Calculated properties

- 4H-silicon carbide (P6$_{3}$mc, hexagonal), $\mathrm{Al_{C}}$ center, hexagonal C position in the 4H lattice, charge q = +1, 2 unpaired e⁻: PBEsol (partly with r2SCAN force constants) + T-matrix (remark: not checked against measurements; the defect's scattering is probably a little low; a charged defect's resonance can depend on the cell's size; leaves out scattering by the defect's spin or reorientation; from a small supercell, whose images affect the defect strongly; sensitive to a small gap between the defect's levels) lowest phonon scattering resonance frequency (sharp or broad) from phase-shift analysis 4.2 THz